DFT results

When the (11-20) surface of Ga4AlN2As3 (R3m) (7.3 Å film) is calculated with r2SCAN, the computed VBM–CBM gap is 1.43 eV.

When the (110) surface of TaW2Mo (P4mm) (4.5 Å film) is calculated with HSE06, the computed VBM–CBM gap is 0.00 eV.

We ran rev-vdW-DF2 on a (100)-oriented surface of CdHg2STe2 (Imm2) (6.7 Å thick film) and found that its computed VBM–CBM gap is 0.53 eV.

When a (100)-oriented surface of AsGa2In3Sb4 (Imm2) (4.4 Å thick film) is calculated with HSE06, the computed VBM–CBM gap is 1.38 eV.

When a (100)-oriented surface of Cu2La3Ni7 (C2/m) (12.3 Å thick film) is calculated with HSE06, the computed VBM–CBM gap is 0.00 eV.

When a (11-20)-oriented surface of Al2GaGeLa2 (P-6m2) (8.6 Å thick film) is calculated with HSE06, the computed VBM–CBM gap is 0.00 eV.

When Al2As7Ga5InSb (Pm) is calculated with M06-SX, the computed VBM–CBM gap is 0.53 eV.

We ran TASK on a 2D sheet of Mo2O11TaV (R3m) (2-layer) and found that its computed VBM–CBM gap is 1.52 eV.

When AlGaNi8V2 (P-1) is calculated with HSE06, the computed VBM–CBM gap is 0.00 eV.

When a (001)-oriented surface of Al3Si2Y2 (C2/m) (19.3 Å thick film) is calculated with HSE06, the computed VBM–CBM gap is 0.00 eV.

We ran WC on As2Cd3CsPZn (Fmmm) and found that its computed VBM–CBM gap is 0.26 eV.

When a (100)-oriented surface of AlGe2V8 (C2/m) (10.8 Å thick film) is calculated with HSE06, the computed VBM–CBM gap is 0.00 eV.